Simulation summary

Formula & Symmetry & Method & Energy relative to the Ia-3 structure [meV/atom] \\
\hline
indium oxide (In$_{2}$O$_{3}$) & Pbcn & DFT-PBE & 49.34 \\